{"formula": "Am2CmN3", "sg": "P-3m1, #164", "xc": "r²SCAN", "minimum Am–N interatomic distance [Å]": 2.50, "shortest Cm–N bond length [Å]": 2.51}
{"formula": "Sc2MgSiC", "sg": "P4/mmm, #123", "xc": "r²SCAN", "minimum Mg–C interatomic distance [Å]": 2.11, "minimum Sc–C interatomic distance [Å]": 2.23, "minimum Sc–Si interatomic distance [Å]": 3.07}
{"formula": "holmium gold fluoride (Ho2Au5F21)", "sg": "P-1, #2", "xc": "r²SCAN", "minimum Au–F interatomic distance [Å]": 1.90, "minimum Ho–F interatomic distance [Å]": 2.13}
{"formula": "cesium iridium oxide (Cs4IrO5)", "sg": "I4, #79", "xc": "r²SCAN", "minimum Ir–O interatomic distance [Å]": 1.85, "minimum Cs–O interatomic distance [Å]": 2.90}
{"formula": "P4S10", "sg": "P-1, #2", "xc": "r²SCAN+rVV10", "minimum P–S interatomic distance [Å]": 1.91}
{"formula": "KAgAuBr6", "sg": "P1", "xc": "r²SCAN+rVV10", "minimum Au–Br interatomic distance [Å]": 2.43, "minimum Ag–Br interatomic distance [Å]": 2.52, "minimum K–Br interatomic distance [Å]": 3.19}
{"formula": "cesium dysprosium silver telluride (CsDy2Ag3Te5)", "sg": "Cmcm, #63", "xc": "r²SCAN+rVV10", "minimum Ag–Te interatomic distance [Å]": 2.76, "minimum Dy–Te interatomic distance [Å]": 3.06, "minimum Cs–Te interatomic distance [Å]": 3.77}
{"formula": "SrMnGe2S6", "sg": "C2/c, #15", "xc": "r²SCAN+rVV10", "minimum Ge–S interatomic distance [Å]": 2.19, "minimum Mn–S interatomic distance [Å]": 2.35, "minimum Sr–S interatomic distance [Å]": 2.90}
{"formula": "Ca5Bi6O8Cl12", "sg": "Immm, #71", "xc": "r²SCAN", "minimum Bi–O interatomic distance [Å]": 2.25, "minimum Ca–O interatomic distance [Å]": 2.38, "minimum Ca–Cl interatomic distance [Å]": 2.57, "minimum Bi–Cl interatomic distance [Å]": 3.07}
{"formula": "platinum titanium nitride (PtTi3N2)", "sg": "P63/mmc, #194", "xc": "r²SCAN", "minimum Ti–N interatomic distance [Å]": 2.06, "minimum Pt–Ti interatomic distance [Å]": 2.75}
{"formula": "ErOBr", "sg": "P4/nmm, #129", "xc": "r²SCAN+rVV10", "minimum Er–O interatomic distance [Å]": 2.19, "minimum Er–Br interatomic distance [Å]": 3.13}
{"formula": "V5W2Mo5 intermetallic", "sg": "C2/m, #12", "xc": "r²SCAN", "minimum V–Mo interatomic distance [Å]": 2.63, "minimum V–W interatomic distance [Å]": 2.65, "NN Mo–Mo separation [Å]": 2.66}